Calculated properties

Formula & System & Theory & Remark & Position of the slab's highest filled level prior to reaction, with the vacuum level set to zero [eV] & Energy of the lowest unoccupied state of the initial slab, referenced to vacuum [eV] & Vacuum-referenced energy of the slab's highest occupied state after reaction and desorption of any volatile product [eV] & Bottom of the slab's unoccupied states relative to vacuum at the end of the step, with any evolved gas removed [eV] \\
\hline
H/Si(110) at a coverage of one H on every top-layer Si atom & etch step (*Si)(*SiH)SiF2 + HF(g) + NH3(g) → (*Si)SiF3 + *SiH2 + NH3(g) (HF breaking the Si-Si chain bond, with NH3 as the proton's relay; once the site has reacted with 1 HF), 1.25 nm² cell & r²SCAN+rVV10 & its k-points omit Γ, so the gap may be too wide & -5.50 & -3.45 & -5.54 & -3.48 \\